First-principles data

At the HSE06 level, the In(Si)–Fe(i) complex in diamond cubic elemental silicon (charge 0, spin 3/2, about C2v symmetry, nucleus: Si with 4 Si at 2.35 to 2.36 Å, 4.57 Å from the atom with the most spin, mean of 2 alike) shows a Voronoi atomic spin population ρ of 0.004 electrons, a Ns↑ − Ns↓ in the atom's PAW sphere of 0.001 electrons and a p contribution to the site's PAW-sphere spin magnetisation of 0.003 electrons.